compound  symmetry  system  method  mean distance d_avg of the 6 nearest atoms from the Al site [angstrom]
monoclinic CuAlCl2Br2  Cm, No. 8  on the lattice of CuGaCl2Br2  PBE+D3(BJ)  2.450
La2ScAlO6  P21/c  -  DFT (PBEsol)  1.919
monoclinic ordered Al0.5In0.5N  C2/m, No. 12  -  DFT (PBEsol)  2.159
jadeite (NaAlSi2O6)  C2/c, No. 15  -  DFT (PBEsol)  1.937
monoclinic YSc2AlN4  Cm, No. 8  -  DFT (PBEsol)  2.152
monoclinic Y2ScAlN4  Cm, No. 8  -  r2SCAN meta-GGA  2.280
ScAlSi2O7  C2  -  DFT (PBEsol)  1.929
AlInGa2O6  Cm  -  DFT (PBEsol)  1.960
monoclinic Y6InAlN8  C2/m, No. 12  -  DFT-LDA  2.219
Sc7AlN8  C2/m  -  DFT (PBE)  2.167
AlSc5GaN7  Cm  -  DFT (PBEsol)  2.127